formula; case; theory; structural energy difference relative to the R-3c form [meV per atom]
ferroelectric lithium niobate; R3c before relaxation; r2SCAN; -32.46